DFT results

We ran GGA-PBEsol on TiFeCoGe (F4̄3m) and found that its B_0 is 222 GPa.
We ran AM05+SOC on Sc₃CoZn₂ (P4/mmm) and found that its density of states within about 0.2 eV of the Fermi energy is 0.818 states/eV per atom and its highest spin magnetic moment among all atomic sites is 0.004 Bohr magnetons.
We ran AM05 on MgVN2 (P63/mmc) and found that its volume per atom is 9 A^3/atom.
We ran r2SCANh on Cu₂HgSiS₄ (I4̄2m) (under an applied pressure of 2 GPa) and found that its calculated VBM–CBM gap is 1.5 eV.